formula & space group & system & method & remark & result \\
\hline
α-stannous oxide & - & hydrogen interstitial complexed with nitrogen incorporated on the oxygen sublattice, charge 0, C1 but nearly Cs symmetry, local vibrational mode: the highest of 4, mainly a stretch of N-H & r2SCAN & - & harmonic wavenumber 3298 cm-1; harmonic wavenumber (D in place of the defect's H) 2409 cm-1; harmonic wavenumber (¹⁵N in place of ¹⁴N at the defect's N) 3291 cm-1 \\
a-Ga-Zn-O (cation ratio Ga:Zn = 1:5) & - & O atom (bonded to 4 Zn; 3.08 Å from the defect) at an O vacancy holding two H (charge 0; as two H on metals; the missing O was bonded to 1 Ga and 3 Zn; nearest metals Zn at 1.6 Å, Ga at 2.0 Å, Zn at 2.2 Å, Zn at 2.3 Å and Ga at 3.3 Å) & LAK on r2SCAN geometries & such values missed their lab check; a learned potential made the glass & quadrupole coupling C_Q of ¹⁷O -1.76 MHz \\
In-Ga-Zn oxide (amorphous, 3:2:1 metal atomic ratio) & - & Ga atom (with a share of the trapped electrons; neighbours O at 1.83, 1.89 and 1.91 Å; nearest metal Ga at 2.44 Å; 1.66 Å from the defect) at an O vacancy (charge 0; the missing O was bonded to 2 In and 2 Ga; nearest metals Ga at 1.7 Å, Ga at 1.8 Å, In at 2.0 Å, In at 2.4 Å and In at 3.5 Å) & HSE06 ΔSCF on r2SCAN geometries & not checked against measurements; a learned potential made the glass; includes a lasting rearrangement of the glass & core-level Ga 2p binding-energy shift (relative to its element's mean in the defect-free film) -0.38 eV \\
amorphous InGaZnO$_{4}$ slab bearing 6.9 OH per square nanometer of surface & - & band of the O-H stretch of OH bonded to Ga and Hf (one mode per cell) at the reacting site after the step O-H* + HfCl4 → O-HfCl3* + HCl, 1.2 nm² cell & rev-vdW-DF2 & one small patch, and a learned potential made the glass; the product may have lower forms & mean length of the stretching bonds 0.976 Å \\
3C-silicon carbide & - & gold interstitial & r2SCAN with HSE06 band edges & a lower state may be missing; the guest may have taken a host atom's site; a further charge may be stable & highest stable charge 2 e \\
Co_3 cluster on the clean wurtzite ZnO(10$\bar{1}$0) surface & - & lowest form found, unreacted with the surface & r2SCAN+rVV10 & this method missed its lab check; rests on an intact structure that is metastable against reacting with the surface & binding energy per atom against isolated adatoms (positive if bound) 0.59 eV; energy to detach one atom as an isolated adatom 0.91 eV; binding energy per atom against free atoms (positive if bound) 3.07 eV \\
cubic zinc telluride & - & hydrogen interstitial complexed with nitrogen incorporated on the tellurium sublattice, in its lowest form at each charge & HSE06 & not checked against measurements & relaxation volume (charge 0) -22.0 Å³; slope of the formation energy with tensile biaxial strain in the (001) plane (charge 0) 61 meV/%; slope of the formation energy with tensile strain under uniaxial stress along [110] (charge 0, minimum over orientations) 4 meV/%; slope of the formation energy with tensile strain under uniaxial stress along [110] (charge 0, maximum over orientations) 55 meV/% \\
a shorted capacitor of polar (Pca21) Hf0.5Zr0.5O2 (001) between Mo(110) electrodes & - & 8 cation planes thick, ordered alloy, bcc Mo strained to fit the film, single domain, polarization counted from cubic fluorite, with In in place of all the outermost cations and 1/2 O removed for each outermost cation at its top interface & LDA on r2SCAN+rVV10 geometries & not checked against measurements; an interface reacted; such voltages were far off in lab checks, mostly with the wrong sign & built-in voltage (top electron barrier minus bottom, at zero displacement field) 1.44 V \\
reaction AlH3(N(CH3)3)* → AlH2(N(CH3)3)* + H* on Al-terminated Al3Ta(110) precovered with 7.2 CH3 per nm² & - & 1.4 nm² cell & RPBE//rev-vdW-DF2 & the layer has a lower arrangement that the search missed; only an estimate, as no saddle converged; the clean surface's value is doubtful & energy of the transition state less that on the clean surface, both relative to the gas 1.19 eV \\
substitutional B at the Σ5 (210)[001] symmetric tilt grain boundary in diamond-structure Si & - & substituting on the most compressed Si site, charge 0, one solute atom per 0.99 nm² & r2SCAN & not checked against measurements; a carrier is delocalized, so it depends on the cell's size & segregation energy from a substitutional site in bulk Si (negative if bound) -0.15 eV \\
NbC & Fm-3m & dissolved Si, rich limits set by the pure elements or spontaneous vacancies, ignoring other compounds & optB86b-vdW on r2SCAN geometries & the same calculation in r2SCAN missed its lab check; this route is in doubt & equilibrium activation energy of diffusion by Nb vacancies, from its most stable site (Nb-rich) 7.44 eV; equilibrium activation energy of diffusion by C vacancies, from its most stable site (Nb-rich) 3.41 eV; equilibrium activation energy of diffusion by Nb vacancies, from its most stable site (C-rich) 7.31 eV; equilibrium activation energy of diffusion by C vacancies, from its most stable site (C-rich) 3.79 eV \\
α-quartz SiO2(10-10) with 7.6 vicinal silanols per nm² & - & etch step (*O)2Si(OH)2 + H2O(g) + H2O(g) → (*O)Si(OH)3 + *OH + H2O(g) (H2O breaking the Si-O back bond, with a second H2O as the proton's relay; once the site has reacted with 1 H2O), 1.31 nm² cell & HSE06-D3(BJ)//r2SCAN+rVV10 with a ωB97M-V cluster correction & r2SCAN+rVV10 missed its lab check on barriers; a higher saddle may lie on the way & activation barrier (from the adsorbed state) 1.85 eV; transition-state energy (relative to the separated reactants) 0.56 eV; reverse barrier (from the adsorbed products) 0.71 eV \\
θ-TaN(0001), with a full layer of NH in the places of the next N & - & surface N atom (bonded to 3 Ta, and to Si of the adsorbate; 0.1 Å above the adsorbate-free surface's top heavy atom) beside the adsorbed product of the step N-H* + SiMe3(NMe2) → N-SiMe3* + HNMe2, coverage 1.12 per nm² & PBEsol ΔSCF on r2SCAN+rVV10 geometries & its lab check passed, but had no case like this; an idealized termination; the program warned about the relaxation's electronic state; the slab is probably too thin, so it may be 0.4 eV off; the product may have lower forms & core-level N 1s binding energy (from the Fermi level, calibrated to one measured line) 396.44 eV; core-level N 1s binding-energy shift (relative to the substrate's own line) -1.79 eV \\
reaction TiF4* → TiF3* + F* on Al-terminated γ-TiAl(110) precovered with 17.5 Al per nm² & - & 1.37 nm² cell & harmonic transition-state theory on RPBE//rev-vdW-DF2 & the saddle has no imaginary mode on a rigid slab; may be too fast, as any rise to the separated fragments isn't counted & log10 of the forward rate constant in s⁻¹ (200 °C) 7.9; log10 of the forward rate constant in s⁻¹ (300 °C) 8.9; log10 of the forward rate constant in s⁻¹ (400 °C) 9.6; log10 of the reaction probability per collision from the gas (300 °C) -4.6 \\
amorphous In-Ga-Zn oxide (In:Ga:Zn = 2:1:2) & - & O atom (bonded to 2 In and 2 Zn; 3.54 Å from the defect) at an O vacancy with one H 2.2 Å away (charge -1; as H on metal; the missing O was bonded to 3 In and 1 Ga; the metals nearest to the vacant site are Ga at 1.6 Å, In at 2.2 Å, In at 2.5 Å, In at 2.5 Å and Ga at 3.4 Å) & LAK on r2SCAN geometries & such values missed their lab check; a learned potential made the glass; it may ionize in a larger cell; metals trap two of the electrons, and in HSE06 such forms are almost never as stable as charge +1; the sign means little, as η is near 1 & quadrupole coupling C_Q of ¹⁷O 2.18 MHz \\
amorphous In-Ga-Zn oxide (In:Ga:Zn = 1:3:6) & - & O atom (bonded to 1 Ga and 2 Zn at 1.81 to 1.94 Å), defect-free, quenched sample 7 & r2SCAN & such values missed their lab check; a learned potential made the glass & quadrupole coupling C_Q of ¹⁷O 4.31 MHz; field-gradient asymmetry η 0.69 \\